DFT results

compound	space group	case	functional	result
Pb₂BeZnSe₄	Pmmm, orthorhombic	-	GGA-PBEsol	volume 23.4 Å³/atom
SrGeF	R3̄m, rhombohedral	under +4.5% shear between [11̄00] and [112̄0]	r2SCAN+D3(BJ)	calculated smallest direct gap 0.658 eV